Formula  Symmetry  Functional  Remark  Ballistic conductance per area (across the (0001) plane) [×10¹⁵ S/m²]  Ballistic conductance per area (across the (10-10) plane) [×10¹⁵ S/m²]  Ballistic conductance per area (across the (11-20) plane) [×10¹⁵ S/m²]  Ballistic conductance per area (across the (10-11) plane) [×10¹⁵ S/m²]  Ballistic conductance per area (mean over all planes) [×10¹⁵ S/m²]
hexagonal WC  P-6m2  HSE06  not checked against measurements  0.179  0.180  0.181  0.191  0.186